Computed values

[GGA-PBEsol] Ba3SrNb2O9 (P-3m1), Cs substituting for Ba (12-fold site), 1 in 9: total spin moment per cell = 0.998 Bohr magnetons
[r²SCAN] Sr8S2TeSe5 (Immm): CBM effective mass = 0.39 m₀
[MACE-MPA-0 (machine-learned potential)] BiPd3 (Pmma), neutral bismuth vacancy (V_Bi) (site 1 of 2), 32-atom simulation cell, Bi-rich chemical potentials: energy of formation = 2.57 eV
[r²SCAN] Y2MgS3 (I4/mmm), (100)-oriented surface, 7.6 Å thick layer (remark: doubtful): mean density of states in a window of roughly ±0.2 eV centred on E_F = 0.357 states/eV per atom
[HSE] InAlPt3Pd3 (C2/m): bulk modulus B_0 = 197 GPa
[HSE] chalcopyrite ZnGeP2 (I-42d), Cr substituting for Zn, 1 in 8: calculated maximum bandgap in the neighbourhood of the Fermi energy = 0.660 eV, calculated E_LUMO − E_HOMO = 0.000 eV, total spin moment per cell = 4 Bohr magnetons, largest on-site spin moment = 3.601 Bohr magnetons; vs experimental value: undoped ZnGeP2 (chalcopyrite, I-42d): band gap = 2.2 eV (298 K)
[PET-OMat-S (machine-learned potential)] Ti4TaNb3C8 (C2/m), neutral Ta-on-Ti antisite (site 1 of 2), 48-atom cell, from the pure elements: energy of formation = 0.42 eV
[r²SCAN] C15 Co2Yb, neutral cobalt vacancy (V_Co), 24-site supercell (remark: 4f moments left out): mean density of states in a window of roughly ±0.4 eV centred on E_F = 0.848 states/eV per atom, spin polarization near E_F = -68.21 %, total spin moment per cell = 20.16 Bohr magnetons, largest on-site spin moment = 1.642 Bohr magnetons
[r²SCAN] Zn3FeY4 (P4/mmm), gallium substitutional on zinc (Ga_Zn) (14-fold site), substitution level 1/12: a-axis lattice constant = 3.550 Å, length of lattice vector c = 14.18 Å, average of the 14 shortest interatomic distances from the doping site = 3.287 Å, ΔV_atom/V_atom = 0.078 %
[GGA-PBEsol] Zn2SrP2 (I4/mmm): formation energy from the elements = -0.63 eV atom⁻¹
[GGA-PBEsol] CaTiF6 (C2/m), Lu substituting for Ca, 1 in 4: substitution energy E_sub = 0.05 eV
[GGA-PBEsol] CuPt2Y3Mg3 (P31m): mean density of states in a window of roughly ±0.4 eV centred on E_F = 0.718 states/eV per atom
[r²SCAN] NiV2TiSi2 (R-3m), neutral nickel vacancy (Vac_Ni), relative to the pure elements, supercell of 24 atoms: energy of formation = 0.52 eV
[r²SCAN] AgSrBa2 (R3m), (11-20)-oriented surface, 6.8 Å thick layer: workfunction = 2.45 eV
[GGA-PBEsol] Zn2Rh2Mg (P4/mbm), (100)-oriented surface, 13.8 Å thick layer: mean density of states in a window of roughly ±0.2 eV centred on E_F = 0.461 states/eV per atom
[GGA-PBEsol] Zn3SSeTe (Imm2), (100)-oriented surface, 4.0 Å thick layer: γ_surf = 0.32 J/m^2
[DFT-LDA] Al2NP (P3m1): calculated E_LUMO − E_HOMO = 0.000 eV
[HSE] Cu3Au-type SnNi3, iridium substitutional on nickel (Ir_Ni), with 4.17% iridium: mean density of states in a window of roughly ±0.4 eV centred on E_F = 0.526 states/eV per atom
[r²SCAN+SOC] YbAl2Ge2 (P-3m1): formation energy from the elements = -0.50 eV atom⁻¹
[r²SCAN] AgZrHfMg (P4mm), (110)-oriented surface, 6.7 Å thick layer: γ_surf = 1.62 J/m^2
[rVV10] Mo3NbSe4Te4 (P3m1): a-axis lattice constant = 3.511 Å, length of lattice vector c = 27.24 Å
[HSE] HgCu2SiS4 (I-42m), (100)-oriented surface, 8.1 Å thick layer: workfunction = 6.29 eV
[r²SCAN+SOC] Cu2AgY5 (I4/mcm), neutral yttrium vacancy (V_Y) (14-fold site), 32-site supercell: mean density of states in a window of roughly ±0.4 eV centred on E_F = 1.094 states/eV per atom
[PET-OMAD-S (machine-learned potential)] RhIr2Mg6 (P-3m1) (remark: without LO-TO splitting): top zone-centre optical mode = 349 cm-1